CuAgB2S4 (I-4) by hybrid DFT (HSE06) => calculated electronic band gap 2.92 eV
C12H10CuN12 (P-1) by r²SCAN+D3(BJ) => unit cell dimension a 6.249 angstrom, lattice parameter b 7.074 angstrom, length of lattice vector c 9.211 angstrom, ρ_calc 1.768 g/cc, mean nearest-neighbour (NN) spacing 1.168 angstrom
MgZnV2O6 (Amm2), magnetic ordering: UUD by r²SCAN0 => maximum site-projected spin moment 1.042 μB
Cd4Hg3Se3Te4 (R3m) by Stillinger-Weber (force field) => volume 31.1 Å³/atom